1. model SiOCH: methylated a-SiO<sub>2</sub>, 2.8 Si-CH<sub>3</sub> nm⁻², 1.4 OH nm⁻², reaction benzotriazole → C6H4N3* + H* (by N-H scission, opening one of the surface's Si-O bonds), in-plane cell area 1.45 nm²: HSE06-D3(BJ)//r2SCAN+rVV10 (remark: r2SCAN+rVV10 missed its lab check on barriers; one patch of a glass that a learned potential made; the slab may have a lower form) activation barrier relative to the adsorbed state 1.96 eV, transition-state energy relative to the separated reactants 0.93 eV
2. bare Cu(111), reaction aniline → NHPh* + H* (dissociative adsorption), 0.88 nm² cell: rev-vdW-DF2//r2SCAN+rVV10 (remark: r2SCAN+rVV10 missed its lab check on barriers) E<sub>a</sub> from the adsorbed state 1.39 eV, transition-state energy relative to the separated reactants 0.54 eV, E<sub>a</sub>,rev 0.59 eV, overall kinetic barrier (largest cumulative energy climb between any state and a later one) 1.39 eV
3. otherwise hydrogen-terminated 4H-SiC(000-1) surface with steps one bilayer high, reaction SiHCl3(g) → SiCl3* + H* (dissociative adsorption; SiCl3 goes to the C atom and H to the Si atom) at an atom of a step's edge and a top atom bonded to it (bare Si and bare C), in-plane supercell area 2.62 nm²: HSE06-D3(BJ)//r2SCAN+rVV10 (remark: r2SCAN+rVV10 missed its lab check on barriers) E<sub>a</sub> from the adsorbed state 0.22 eV, transition-state energy relative to the separated reactants -0.47 eV, E<sub>a</sub>,rev 3.03 eV, overall kinetic barrier (largest cumulative energy climb between any state and a later one) 0.22 eV
4. disordered RuO<sub>2</sub> adlayer on Ru(0001) with surface OH coverage of 3.8 per nm² (model of native RuOx on Ru), reaction Ru(tmm)(CO)3 → Ru(tmm)(CO)2* + CO* (and then CO leaves to the gas; Ru(tmm)(CO)3 = tricarbonyl(trimethylenemethane)ruthenium), in-plane cell area 1.57 nm²: r2SCAN+rVV10 (remark: this method missed its lab check on barriers; includes a change of the surface's moments; one patch of a glass that a learned potential made; the adsorbed molecule has a nearly broken bond) activation barrier relative to the adsorbed state 1.37 eV
5. bare TiN(100), reaction SiMe3(NEt2) → C7H18NSi* + H* (by C-H scission, with the H going to the surface's N; SiMe3(NEt2) = (diethylamino)trimethylsilane), 1.16 nm² cell: r2SCAN+rVV10 (remark: this method missed its lab check on barriers) activation barrier relative to the adsorbed state 1.15 eV, transition-state energy relative to the separated reactants 0.14 eV
6. otherwise Cl-passivated Si(001)-(2 × 1) surface, reaction SiH3Cl(g) → SiH3* + Cl* (dissociative adsorption) at the two atoms of one dimer (bare Si and bare Si), A<sub>cell</sub> = 2.36 nm²: rev-vdW-DF2//r2SCAN+rVV10 (remark: r2SCAN+rVV10 missed its lab check on barriers) activation energy E<sub>a</sub> measured from the adsorbed state 0.22 eV, transition-state energy relative to the separated reactants -0.49 eV, E<sub>a</sub>,rev 1.76 eV
7. bare Mo(110), reaction W(CO)6 → W(CO)5* + CO* (dissociative adsorption), 1.12 nm² cell: rev-vdW-DF2//r2SCAN+rVV10 (remark: r2SCAN+rVV10 missed its lab check on barriers) E<sub>a</sub> from the adsorbed state 0.18 eV, transition-state energy relative to the separated reactants -4.56 eV, E<sub>a</sub>,rev 0.51 eV
8. otherwise clean Si(001)-2×1, with its top layer of Ge, reaction C2H5* → H* + C2H4(g) (β-hydride elimination; the group's β H atom goes to a surface Ge atom that is two bonds from its site) at the two atoms of one dimer (Ge-C2H5 and Ge-H), 2.36 nm² cell: RPBE//r2SCAN+rVV10 (remark: not checked against measurements; a spin crossing wasn't calculated; a state with two lone dangling bonds may have a lower, spin-polarized form) reaction barrier 1.73 eV, E<sub>a</sub>,rev (from adsorbed products) 0.38 eV
9. amorphous Si3N4, reaction Si-N + H2S → Si-SH + H-N of one molecule with one Si-N bond, at one 1.74 Å bond picked as typical, with the attacked Si bonded to 4 N, and the leaving N to 3 Si at angles of 109° and 130° to the bond: r2SCAN on r2SCAN+rVV10 geometries (remark: barely checked against measurements; a learned potential made the glass; other bonds change too; probably about 0.2 eV too low, to judge by coupled cluster on molecules; includes the molecule's move from another atom, where it may react more easily; the attacked bond doesn't fully break) E<sub>TS</sub> − E(lowest state of the molecule beside the bond) 0.92 eV
10. amorphous Al2SiO5, reaction Si-O + H2O → Si-OH + H-O of one molecule with one Si-O bond, at one 1.6 Å bond picked as typical, with the attacked Si bonded to 4 O, and the leaving O to 2 Si at an angle of 137° to the bond: rev-vdW-DF2 on r2SCAN+rVV10 geometries (remark: barely checked against measurements; a learned potential made the glass; other bonds change too; probably about 0.2 eV too low, to judge by coupled cluster on molecules; the search is unsure in glasses with a metal; includes the molecule's move from another atom, where it may react more easily; the attacked bond doesn't fully break; a higher saddle may lie on the way) E<sub>TS</sub> − E(lowest state of the molecule beside the bond) 2.09 eV
11. amorphous HfO<sub>2</sub> with 6.7×10¹⁴ OH/cm², reaction [C5H7O2]* + Hf(NEtMe)4 → NEtMe* + [C5H7O2]Hf(NEtMe)3* (Hf(NEtMe)4 = tetrakis(ethylmethylamido)hafnium) at a full inhibitor layer of acetylacetone (enol) (bound by Hacac + OH* → C5H7O2* + H2O; 3.3 per nm²), less one molecule per cell,, in-plane cell area 1.19 nm²: ωB97M-V//r2SCAN+rVV10 (remark: not checked against measurements; crowded by its periodic images; from a constrained structure, not a true saddle; one patch of a glass that a learned potential made) activation barrier relative to the adsorbed state 2.28 eV
12. amorphous Al<sub>2</sub>O<sub>3</sub> with 7.2×10¹⁴ OH/cm², reaction O-H* + BuCCH → O-(BuCCH·H)* (BuCCH = 1-hexyne), in-plane cell area 1.11 nm²: r2SCAN+rVV10 (remark: this method missed its lab check on barriers; includes a surface proton's move; one patch of a glass that a learned potential made; other bonds change too; the slab has a lower form) activation barrier relative to the adsorbed state 1.40 eV
13. Ag(111) with a terrace Cl density of 0.9 per nm², etch step *Ag + *Cl → AgCl(g) (the Ag is an adatom, and takes Cl from the terrace), 1.15 nm² slab cell: r2SCAN+rVV10 (remark: not checked against measurements; the saddle may be that of another motion) activation energy E<sub>a</sub> 0.08 eV, reverse activation barrier relative to the adsorbed products 0.06 eV, overall barrier including desorption (largest rise from any state to a later one) 2.46 eV
14. fluorinated β-Ga<sub>2</sub>O<sub>3</sub>(010) with 11.6×10¹⁴ F/cm², ligand transfer F* + AlCl(CH3)2 → CH3* + AlFCl(CH3), which hands CH3 to a top Ga atom (originally bonded to 3 F and 2 O; already with 1 CH3 in place of as many F), 1.37 nm² slab cell: ωB97M-V//r2SCAN+rVV10 (remark: r2SCAN+rVV10 missed its lab check on barriers; a higher saddle may lie on the way; a lower path may exist; the barrier may be largely the molecule's release from another site; the surface is metastable, as it has a lower form) E<sub>a</sub> from the adsorbed state 1.95 eV, transition-state energy relative to the separated reactants -0.20 eV, reverse activation barrier relative to the adsorbed products 0.61 eV
15. hydroxylated MgO(111), 13.1 bridging OH/nm², reaction O-H* + SiMe3(NMe2) → O-SiMe3* + HNMe2 (first ligand exchange), in-plane supercell area 0.91 nm²: rev-vdW-DF2//r2SCAN+rVV10 (remark: r2SCAN+rVV10 missed its lab check on barriers; a lower path may exist; other bonds change too; the saddle covers only part of the step) E<sub>a</sub> from the adsorbed state 1.88 eV, transition-state energy relative to the separated reactants 1.37 eV, E<sub>a</sub>,rev (from adsorbed products) 2.56 eV, overall energy barrier including desorption (largest rise from any state to a later one) 1.88 eV
16. amorphous TiO2 with 4.1 OH per nm², carrying the product of O-H* + Ru(PhEt)(Et-chd) → O-Ru(PhEt)(Et-chd·H)*, reaction Ru(PhEt)(Et-chd·H)* + H2 → RuH(PhEt)(Et-chd·H)* + H* (with that H on an atom that held the fragment), 1.46 nm² cell: rev-vdW-DF2//r2SCAN+rVV10 (remark: not checked against measurements; a lower path may exist; one patch of a glass that a learned potential made; the precursor's own reaction is doubtful) activation barrier relative to the adsorbed state 1.17 eV, transition-state energy relative to the separated reactants 1.08 eV
17. amorphous Ta2O5, reaction Ta-O + H2O → Ta-OH + H-O of one molecule with one Ta-O bond, at one 1.92 Å bond picked for a low product, with the attacked Ta bonded to 6 O, and the leaving O to 2 Ta at an angle of 143° to the bond: r2SCAN+rVV10 (remark: barely checked against measurements; a learned potential made the glass; other bonds change too; probably about 0.2 eV too low, to judge by coupled cluster on molecules; the search is unsure in glasses with a metal; includes the molecule's move from another atom, where it may react more easily; the attacked bond doesn't fully break) E<sub>TS</sub> − E(lowest state of the molecule beside the bond) 1.23 eV
18. OH-covered amorphous InGaZnO<sub>4</sub> (6.9 nm⁻²), etch step *In + *OH + HCl(g) → *In-Cl + H2O(g) (HCl turning OH into H2O, with its Cl going to In), 1.16 nm² slab cell: r2SCAN+rVV10 (remark: not checked against measurements; no saddle was found; one patch of a glass that a learned potential made; the barrier from the intact adsorbed state is unknown; the surface is metastable, as it has a lower form) reaction barrier with respect to the path's starting point 0.00 eV, overall barrier including desorption (largest rise from any state to a later one) 0.48 eV
19. amorphous Si<sub>36</sub>O<sub>75</sub>H<sub>6</sub> cell representing SiO<sub>2</sub> with one OH per six silicon atoms, reaction Si-O + HF → Si-F + H-O of one molecule with one Si-O bond, one scissile bond of 1.64 Å selected for a low-lying transition state, with 4 O around the target Si and 2 Si around the leaving O, whose other bond is at 120° to it: rev-vdW-DF2 on r2SCAN+rVV10 geometries (remark: barely checked against measurements; the glass is a bond-switching model; probably about 0.2 eV too low, to judge by coupled cluster on molecules) E<sub>TS</sub> − E(lowest state of the molecule beside the bond) 1.05 eV
20. Si<sub>32</sub>P<sub>4</sub>O<sub>74</sub> supercell representing PSG with Si/P = 8, reaction P-O + NH3 → P-NH2 + H-O of one molecule with one P-O bond, one scissile bond of 1.58 Å selected for a low-lying transition state, with 4 O around the target P and 2 P around the leaving O, whose other bond is at 132° to it: PBE0-D3(BJ) on r2SCAN+rVV10 geometries (remark: barely checked against measurements; the glass is a bond-switching model; other bonds change too; probably about 0.2 eV too low, to judge by coupled cluster on molecules; includes the molecule's move from another atom, where it may react more easily) E<sub>TS</sub> − E(lowest state of the molecule beside the bond) 2.11 eV
21. H-containing amorphous SiOCN (11 at.% H, simulated as Si<sub>40</sub>O<sub>40</sub>N<sub>18</sub>C<sub>10</sub>H<sub>14</sub>), reaction Si-O + H2 → Si-H + H-O of one molecule with one Si-O bond, at the bond with the lowest-energy activated complex found: PBE0-D3(BJ) on r2SCAN+rVV10 geometries (remark: barely checked against measurements; the glass is a bond-switching model; probably about 0.2 eV too low, to judge by coupled cluster on molecules) E<sub>TS</sub> − E(lowest state of the molecule beside the bond) 1.79 eV
22. a-WO<sub>3</sub> with 4.1 OH/nm² (W native oxide model), reaction O-H* + HfCp2Cl2 → O-Hf(C5H5)Cl2* + CpH (HfCp2Cl2 = dichlorobis(cyclopentadienyl)hafnium), in-plane cell area 1.46 nm²: r2SCAN+rVV10 (remark: this method missed its lab check on barriers; a lower path may exist; one patch of a glass that a learned potential made) activation barrier relative to the adsorbed state 1.29 eV, transition-state energy relative to the separated reactants 0.28 eV
23. clean GaN(000-1)-2×2 with Ga adatoms, reaction N2H4(g) → N2H3* + H* (dissociative adsorption; N2H3 goes to the Ga adatom and H to the N rest atom) at an adatom and the nearest rest atom (bare Ga and bare N), 1.05 nm² cell: rev-vdW-DF2//r2SCAN+rVV10 (remark: r2SCAN+rVV10 missed its lab check on barriers) E<sub>a</sub> from the adsorbed state 0.29 eV, transition-state energy relative to the separated reactants -1.33 eV, E<sub>a</sub>,rev 1.27 eV